1. SrAl2Ge2 (space group P-3m1, no. 164): r²SCAN magnetic moment per atom 0.0 μ_B/atom
2. BaMg2Mo3O12 (space group R-3c, no. 167): r2SCAN+U magnetic moment per atom 0.0 μ_B/atom
3. half-Heusler LaPdBi: r2SCAN+rVV10 magnetic moment per atom 0.0 μ_B/atom
4. Hg2TeO3 (mercury(I) tellurite) (space group Pma2, no. 28): r2SCAN+D4 magnetic moment per atom 0.0 μ_B/atom
5. Na2AgYCl6 (space group R-3, no. 148): r²SCAN magnetic moment per atom 0.0 μ_B/atom
6. KBiSiO5 (space group P321, no. 150): r²SCAN magnetic moment per atom 0.0 μ_B/atom
7. Sr2YNbO6 (space group P21/c): GGA-PBE magnetic moment per atom 0.0 μ_B/atom
8. Ni3Ge (space group I4/mmm, no. 139): GGA-PBE magnetic moment per atom 0.0 μ_B/atom
9. ordered Cs0.5Rb0.5At (space group I41/amd, no. 141): r²SCAN magnetic moment per atom 0.0 μ_B/atom
10. LuIrOSe2 (space group P-3m1, no. 164): vdW-DF-cx magnetic moment per atom 0.0 μ_B/atom
11. Li2Mg3(CN2)3(N3)2 (space group C2/m, no. 12): r2SCAN+rVV10 magnetic moment per atom 0.0 μ_B/atom
12. Na2GdI5 (space group C2/m, no. 12): r2SCAN+rVV10 magnetic moment per atom 0.0 μ_B/atom
13. Li5TaO5 (space group I-4): r2SCANh magnetic moment per atom 0.0 μ_B/atom
14. Li4Pd2SnSi (space group P-4m2): r²SCAN magnetic moment per atom 0.0 μ_B/atom
15. MgBe(SO4)2 (space group C2, no. 5): r²SCAN magnetic moment per atom 0.0 μ_B/atom
16. TlAuBr2Cl2 (space group C2/c, no. 15): r2SCAN+rVV10 magnetic moment per atom 0.0 μ_B/atom